CIN [No. 160]
functional: PET-MAD-S 1.6+D3(BJ) (machine-learned potential)
cell volume per atom: 25.3 A^3/atom

AuCuDy₂ [No. 225]
functional: PET-OMat-S (machine-learned potential)
cell volume per atom: 22.1 A^3/atom

TiWMo₂Si₄ [No. 25]
functional: HSE
cell volume per atom: 14.6 A^3/atom

ZnGa₂GeN₄ [No. 82]
functional: LDA
cell volume per atom: 11.1 A^3/atom

WPt2Cu [Pmmm]
functional: HSE
cell volume per atom: 14.4 A^3/atom

Mg3CdSSeTe2 [Cm]
functional: r²SCAN
cell volume per atom: 29.3 A^3/atom

BiLaLi₂Te₄ [No. 10]
functional: HISS+SOC
cell volume per atom: 30.6 A^3/atom

LiSbTe₂ [No. 99]
functional: r²SCAN
cell volume per atom: 29.7 A^3/atom

Zn₂Mg₂S₃Te [No. 65]
functional: HSE
cell volume per atom: 18.9 A^3/atom

In₃As₂Sb [No. 156]
functional: r²SCAN
cell volume per atom: 30.7 A^3/atom

WSTe [No. 160], under 1 GPa pressure
functional: LDA
cell volume per atom: 19.9 A^3/atom

NbTa₂AsP₂ [No. 38], -3% uniaxial deformation along [001]
functional: HSE
cell volume per atom: 15.9 A^3/atom